orthorhombic Ga3AlP2As2 (space group Pmm2), cadmium on the gallium site (site 1 of 3), doped with 8.33% cadmium by PBE -> lattice parameter a 3.968 angstrom, cell parameter along the b axis 3.993 angstrom, unit-cell parameter c 11.36 angstrom, doped-site bond distance d_avg, averaged over the 4 nearest neighbours 2.573 angstrom, lattice volume change on a per-atom basis 1.289 %
monoclinic Al4As3Sb (space group Cm), (010) surface, 8.2-Å-thick slab by PBEsol -> valence band maximum below the vacuum level 5.24 eV
Li2TaNbO6 (space group R3), Mn substituting for Li (site 1 of 2), 1 in 8 by LDA (remark: doubtful: the moment doesn't fit the electron count, so bands are partly filled on this k-mesh) -> M_tot per cell 5.22 Bohr magnetons, largest local magnetic moment (spin contribution) 4.092 Bohr magnetons
Hf2Ni2PbSi (space group P-4m2) by r²SCAN (remark: doubtful: it includes the strain energy of another functional's geometry) -> formation energy referenced to the F-43m phases of HfNiSi and HfNiPb 53.10 meV per atom
lithium fluoride, (110) surface, 4.3-Å-thick slab by r²SCAN -> surface formation energy 0.99 J/m2; vs measured: LiF (Fm-3m): surface energy 0.34 J/m² (single crystal, solid-vapour)
trigonal Zr6FeTe2 (space group P31m) by PBEsol -> DOS within ~0.4 eV of EF 0.851 states/eV per atom
tetragonal V2CN (space group P4/mmm), (110) surface, 6.2-Å-thick slab by LDA -> E_vac − EF 4.42 eV
orthorhombic Ti3Co2NiSi3 (space group Amm2), (110) surface, 3.5-Å-thick slab by r²SCAN (remark: doubtful: it includes the strain energy of another functional's geometry) -> surface formation energy 2.49 J/m2